compound	space group	case	functional	d(C–Ge) at the defect [Å]
alpha-Al2O3	R-3c	C on O's site next to Ge on Al's site, charge 0, C1 symmetry	PBEsol at r2SCAN's lattice	1.825